formula	symmetry	measured	theory	cohesive energy E_coh from diffusion quantum Monte Carlo [eV per atom]
RbTe4	P21/c, monoclinic	-	diffusion Monte Carlo on cohesion (with LDA's fixed nodes)	2.471
alpha-cesium fluorosulfite	-	-	diffusion Monte Carlo on cohesion (with LDA's fixed nodes)	3.88
C2H9P2O6N	P-1, triclinic	-	diffusion Monte Carlo on cohesion (with LDA's fixed nodes)	4.30
As2O5	P212121	cohesive energy 4.32 eV per atom	diffusion Monte Carlo on cohesion (with LDA's fixed nodes)	4.11